- tetragonal LiYF₄: G0W0@r2SCAN (with r2SCAN's spin-orbit coupling added) calculated G0W0+SOC direct–fundamental gap difference 0.00 eV